DFT results

OH-terminated SiO₂(101) (α-cristobalite, single silanols, 4.9 OH nm⁻²), etch step (*CH2)(*O)2SiF + HF(g) + NH3(g) → (*CH2)(*O)SiF2 + *OH + NH3(g) (HF breaking the Si-O back bond, with NH3 as the proton's relay; CH2 in place of one of the site's O neighbours), 1.63 nm² cell; rev-vdW-DF2//r²SCAN+rVV10 (remark: r2SCAN+rVV10 missed its lab check on barriers; a higher saddle may lie on the way; a proton is already shared or passed in the adsorbed state); E_act (adsorbed reactants → TS) 1.43 eV